Computed values

PBE+U run on cubic lead titanate (Pm-3m), relaxed from Pmmm finished: Voigt–Reuss–Hill shear modulus = 96.25 GPa, Hill-averaged Young's modulus = 244.6 GPa, isotropic Poisson ratio (VRH) = 0.271, longitudinal sound speed in the polycrystalline material = 6.205 km s⁻¹, transverse sound velocity vt of the polycrystalline aggregate = 3.478 km s⁻¹ [measured: PbTiO3 (P4mm): Young's modulus = 81 GPa (298 K); PbTiO3 (phase not stated): Poisson's ratio = 0.2 (approximate, ceramic with PbTiO3 main phase)]
DFT-PBEsol run on Cd4Se3Te (Cm), +1.12% [010]/[100] shear strain finished: E_strain = 0.128 meV atom⁻¹, shearing stress (τ) = 0.123 GPa
PET-MAD-S 1.6 (machine-learned potential) run on RuP2 (ruthenium diphosphide) (Pnnm), cell parameters taken from RuAs2 finished: K0 = 149 GPa
r²SCAN0 run on TaVO5 (Pm), pressurized to 9 GPa finished: computed electronic band gap = 3.31 eV
DFT-PBE run on LiPd2Cu (Fm-3m) finished: cell volume per atom = 13.5 Å³/atom
DFT (LDA) run on Ba2ZrTiO6 (Fm-3m), pressurized to 5 GPa finished: cell volume per atom = 12.9 Å³/atom
MACE-MPA-0 (machine-learned potential) run on Co3Te4 (Fd-3m) finished: cell volume per atom = 21.1 Å³/atom
DFT-r2SCAN run on anatase-type tin dioxide, pressurized to 9 GPa (remark: doubtful) finished: hole conductivity effective mass (directional harmonic mean) = 2.964 mₑ
DFT-PBEsol run on LaPdFeGe2 (F222), -0.8% (001) biaxial strain finished: electronic density of states near the Fermi level (within about 0.4 eV) = 0.757 states/eV per atom, maximum atom-resolved spin moment = 2.088 μB, E_strain = 1.250 meV atom⁻¹, average in-plane normal stress (+ tensile, − compressive) = -1.204 GPa
DFT-r2SCAN run on Pt2SnSi (Pmn21), -1% (001) biaxial strain finished: electronic density of states near the Fermi level (within about 0.2 eV) = 0.258 states/eV per atom, average in-plane normal stress (+ tensile, − compressive) = -2.484 GPa
DFT-PBE run on Zr3NbN4 (Pm-3m) (remark: doubtful: it includes the strain energy of another functional's geometry) finished: enthalpy of formation = -1.59 eV/atom
PET-MAD-S 1.6 (machine-learned potential) run on NaCsGeF6 (F-43m), cell parameters taken from NaTlGeF6 (remark: without LO-TO splitting) finished: highest-frequency Γ mode without LO–TO splitting = 602 cm^-1
DFT-PBEsol run on LiLu4AlTe8 (F-43m) finished: volumetric mass density = 6.615 g/cm3, mean nearest-neighbour (NN) spacing = 2.740 angstrom, length of lattice vector a = 12.08 angstrom, Te-site bond distance averaged over the first neighbor shell = 2.821 angstrom
DFT-PBE run on InAlAsSb (Pmm2), +3% (100) biaxial strain finished: computed electronic band gap = 0.00 eV
DFT-PBEsol run on AgIn2 (C2/m) finished: enthalpy of formation = 0.03 eV/atom
DFT-PBEsol run on ScLaO3 (R3c) finished: hole conductivity effective mass (directional harmonic mean) = 1.070 mₑ
DFT-HSE06 run on LaSc3O6 (P3m1), cell parameters taken from LaY3O6 finished: computed electronic band gap = 4.47 eV
LDA+SOC run on hexagonal diplatinum silicide finished: electronic density of states near the Fermi level (within about 0.2 eV) = 0.202 states/eV per atom
DFT-PBE run on Ta2NbC3 (P-6), cell parameters taken from Ta2NbN3 finished: mean nearest-neighbour (NN) spacing = 2.133 angstrom, average nearest-neighbor distance at the 5-coordinate C site = 2.152 angstrom
DFT-PBE run on GaSe, sheet, on the lattice of GaTe finished: computed direct band gap = 0.712 eV
DFT (LDA) run on TiSnSSe3, two-dimensional crystal, uniaxial strain of +2% parallel to the shortest primitive vector finished: vacuum work function = 5.90 eV
DFT-PBEsol run on ScBiFe2O6 (C2/m) finished: magnetic moment = 0.39 μB per atom
PET-MAD-S 1.6 (machine-learned potential) run on SrCaPCl (P4/mmm) (remark: without LO-TO splitting) finished: highest-frequency Γ mode without LO–TO splitting = 257 cm^-1
DFT-PBE run on Mg4SSe2Te (Pm) finished: volumetric mass density = 3.127 g/cm3, mean nearest-neighbour (NN) spacing = 2.556 angstrom, length of lattice vector a = 6.908 angstrom, b = 4.282 angstrom, c = 7.447 angstrom, lattice parameter β (conventional cell) = 90.00 °
PET-OMAD-S (machine-learned potential) run on NaCl-type rubidium bromide, [001] axis strained uniaxially by -2% finished: E_strain = 1.670 meV atom⁻¹, axial stress under uniaxial loading (tensile positive) = -0.715 GPa
DFT-r2SCAN run on Cs4CaMn3F12 (R-3m) finished: maximum atom-resolved spin moment = 4.610 μB
r²SCAN+D4 run on MgHgTe2 (P3m1) finished: cell volume per atom = 34.2 Å³/atom
DFT-PBE run on RuO2 (ruthenium dioxide) (P42/mnm) finished: electronic density of states near the Fermi level (within about 0.2 eV) = 0.556 states/eV per atom
DFT-r2SCAN run on AuCuSn2 (P-3m1), [1-100] axis strained uniaxially by +1.5% (remark: doubtful: the k-mesh, or the interpolation on it, may be too coarse) finished: electronic density of states near the Fermi level (within about 0.2 eV) = 0.320 states/eV per atom, ⟨vF⟩ = 11.56 10⁵ m/s
MACE-MPA-0 (machine-learned potential) run on Mn3Fe3Sn2 (P-6m2) (remark: without LO-TO splitting) finished: highest-frequency Γ mode without LO–TO splitting = 209 cm^-1
DFT-PBEsol run on WMo3 (R-3m) finished: cell volume per atom = 15.4 Å³/atom
DFT-PBE run on InBiSe (P3m1) (remark: doubtful: it includes the strain energy of another functional's geometry) finished: enthalpy of formation = -0.13 eV/atom